We ran r2SCAN+rVV10 on Rb2InBr5 [I4mm] and found that its volume is 37.7 Å³ per atom.
We ran r2SCAN+rVV10 on Y2SrSe3 [P-3m1] and found that its resistivity times mean free path along worst axis is 74.7 ×10⁻¹⁶ Ω m².
When PtPd2Ti2 [Cmcm] is calculated with r2SCAN, the electrons per atom (filled shells, Ti 3d) is 2.8, the band centre from the Fermi level (filled shells, Ti 3d) is -2.42 eV, the electrons per atom (filled shells, Pd 4d) is 9.2, the band centre from the Fermi level (filled shells, Pd 4d) is -3.63 eV, the electrons per atom (filled shells, Pt 5d) is 8.9 and the band centre from the Fermi level (filled shells, Pt 5d) is -4.07 eV.
We ran r2SCAN on PtFe2Ti [P4/mmm] and found that its calculated band gap with spin-orbit coupling is 0.00 eV.
When La2MgO4 [I4/mmm] is calculated with r2SCAN shifted to the HSE06 gap, the onset of direct absorption at 1 per μm is 5.53 eV, the calculated onset above band gap is 1.71 eV, the onset of direct absorption at 10 per μm is 5.98 eV, the direct absorption at 589 nm is 0.00 per μm and the efficiency of an ideal solar cell 0.5 μm thick by direct absorption is 0.0 %.
When Ta3Si [I-4] is calculated with r2SCAN, the absorption of a small sphere in water (400 to 700 nm) is 12 μm²/μm³ and the absorption of a small sphere in water (700 to 1350 nm) is 4.2 μm²/μm³.
We ran r2SCAN on MnCaSe2 [P-3m1] and found that its volume is 23.1 Å³ per atom.
We ran HSE06 on Fe2OF3 [Cmcm] and found that its calculated band gap is 1.14 eV.
We ran HSE06 on Pb5ZrTi4O15 [Cmm2] and found that its calculated band gap with spin-orbit coupling is 3.17 eV.
When M-type TaLuO4 is calculated with HSE06, the calculated band gap is 5.75 eV.
When K3Fe2O4 [Fdd2] is calculated with r2SCAN+U, the electron density of states mass is 0.56 m_e, the effective density of conduction states at 300 K is 1.1e+19 per cm³, the distance to the next conduction band of its spin is 0.00 eV, the distance to the conduction bottom of the other spin is 0.06 eV, the hole density of states mass is 27 m_e and the effective density of valence states at 300 K is 3.5e+21 per cm³.
We ran r2SCAN on Pd2Ni5 [Ibam] and found that its magnetisation is 0.62 T and its spin polarisation at Fermi level is -75 %.